Calculated properties

Task: estimate the r2SCAN+rVV10 result for P4/nmm CuMnAs(001) on Pm-3m ZrRh3(100).
Answer: work of separation 4.75 J/m², shortest interatomic distance across the interface 2.45 Å and contact potential across the interface 0.508 eV

Task: estimate the r2SCAN+rVV10 result for tetragonal SnO(001) on top of α-B₆O(011̄2).
Answer: work of separation 2.14 J/m², shortest interatomic distance across the interface 2.18 Å and dipole potential step across the interface -1.02 eV

Task: estimate the r2SCAN+rVV10 result for monoclinic As₂Te₃(001) on top of cubic GeTe(111).
Answer: work of separation 0.521 J/m², shortest interatomic distance across the interface 2.77 Å and dipole potential step across the interface -0.358 eV

Q: What does r2SCAN+rVV10 give for Fm-3m Pt(110) on Pnma LaRhO3(100) (remark: this method failed a lab check: work of separation)?
A: The work of separation is 2.57 J/m².

Q: What does r2SCAN+rVV10 give for Imma BaAg2(011) on P63/mmc Ru(0001)?
A: The work of separation is 2.18 J/m², the shortest interatomic distance across the interface is 2.69 Å and the contact potential across the interface is -2.79 eV.

Q: What does r2SCAN+rVV10 give for Pm-3m VRh3(100) on Pnma TiSi(001)?
A: The work of separation is 4.46 J/m², the shortest interatomic distance across the interface is 2.37 Å and the contact potential across the interface is 1.03 eV.

Q: What does r2SCAN+rVV10 give for wolframite-type ZnWO₄(110) on top of tetragonal Sr₄As₂O(001), coincidence cell 2?
A: The work of separation is 1.32 J/m², the shortest interatomic distance across the interface is 2.38 Å and the dipole potential step across the interface is 1.81 eV.

Task: estimate the r2SCAN+rVV10 result for Fddd TiSi2(111) on Cmc21 Si2N2O(010), fit 2 (remark: this method failed a lab check: work of separation).
Answer: work of separation 1.58 J/m²